Calculated properties

junction between Si1−xGex (x = 0.125) and Si1−xSnx (x = 0.125), strained to Ge (001) by HSE06 with spin–orbit coupling (remark: the electron barrier from the first layer into the second missed its lab check) -> conduction band step from Si0.875Ge0.125 to Si0.875Sn0.125 0.221 eV, valence band step from Si0.875Sn0.125 to Si0.875Ge0.125 0.000 eV, calculated band gap Eg of Si0.875Sn0.125 0.733 eV
orthorhombic SnAu2Sr (Pnma) by DFT (r2SCAN) -> electric field gradient Vzz at Au -25.8 ×10²¹ V/m², gold electric field gradient (EFG) asymmetry parameter 0.62
tetragonal Pt2FeMg (P4/mmm) by r2SCAN with spin–orbit coupling -> MAE density -3.09 MJ/m³, E_MCA -1.1 meV per magnetic atom
Ti2PdAu (P4/mmm), 197Au Mössbauer spectrum by DFT (r2SCAN) -> Au Mössbauer ΔEQ -1.81 mm/s, electric field gradient Vzz at Au -17.0 ×10²¹ V/m², gold electric field gradient (EFG) asymmetry parameter 0.00
monolayer GaS stacked on monolayer BiBrTe by HSE06 with a spin-orbit shift -> calculated band gap Eg of BiBrTe 1.226 eV, calculated band gap Eg of GaS 3.297 eV
trigonal MnCu2K3Cl9 (P-3m1) by DFT (r2SCAN) -> Curie temperature 353 K, magnetic transition temperature from mean-field theory (MFT) 452 K, Curie–Weiss temperature 452 K, magnon stiffness constant D 774 meV Å², exchange stiffness constant Aex 2.7 pJ/m
orthorhombic AuPdLa2 (Amm2) by DFT (r2SCAN) -> electric field gradient Vzz at Au 15.3 ×10²¹ V/m², gold electric field gradient (EFG) asymmetry parameter 0.07
MgxMn1−xSe (x = 0.75) (P6_3mc), statistically disordered mixed crystal by hybrid DFT (HSE06) -> calculated band gap Eg 3.44 eV
orthorhombic OsSc2BiO8 (Cmmm) by r2SCAN shifted to the HSE06 gap -> α_direct at λ = 589 nm 43 per μm
tetragonal ScGeSbO6 (P4_2nm), substitutional W on the Sb site (W_Sb), at the defect's most favorable μ limit by r2SCAN with HSE06 band edges -> formation energy at the VBM for charge state +1 -2.20 eV, formation energy at the VBM for charge state 0 0.72 eV, formation energy at the VBM for charge state -1 4.73 eV
orthorhombic IrTi2Ba4O10 (Cmce), 193Ir Mössbauer spectrum by DFT (r2SCAN) -> Ir Mössbauer ΔEQ -4.90 mm/s, electric field gradient Vzz at Ir -29.3 ×10²¹ V/m², iridium electric field gradient (EFG) asymmetry parameter 0.73
Ga4Sb3As (P-43m), Mn on Ga's site, in the growth that favours it most by r2SCAN+rVV10 with HSE06 band edges (remark: further charges may be stable) -> formation energy at the VBM for charge state -1 1.06 eV
rhombohedral Sr6P3N (R-3) by r2SCAN+rVV10 and r2SCAN -> h⁺ polaron eff. mass 8.2 m₀
tetragonal InHfY2N (P4/mmm) by DFT (r2SCAN) -> electric field gradient Vzz at Y -10.3 ×10²¹ V/m², yttrium electric field gradient (EFG) asymmetry parameter 0.35, electric field gradient Vzz at Hf -59.5 ×10²¹ V/m², hafnium electric field gradient (EFG) asymmetry parameter 0.00, Hf NQCC (absolute value) 4848 MHz, highest nuclear quadrupole resonance frequency of hafnium 1039 MHz
tetragonal GaAgGeO4 (I-4) by DFT (r2SCAN) -> root mean square atomic displacement (O, ∥ c, 298 K) 0.124 angstrom, rms vibrational amplitude of oxygen in a direction perpendicular to c at 298 K 0.106 angstrom
B19 MoIr (Pmma) by DFT (r2SCAN) -> electric field gradient Vzz at Ir -5.76 ×10²¹ V/m², iridium electric field gradient (EFG) asymmetry parameter 0.25